First-principles data

[DFT (PBEsol)] α-cristobalite SiO2(101) with 4.9 single silanols per nm², band of the bend of OH bonded to Hf and Si (one mode per cell) at the reacting site after the step O-Hf(OMe)3* + H2O → O-Hf(OH)(OMe)2* + MeOH (earlier: Hf(OMe)4 monomer binds at O-H and loses OMe as MeOH), 1.6 nm² cell (remark: not checked against measurements; the product may have lower forms): per-cell infrared absorption intensity for light polarized normal to the surface = 33 km/mol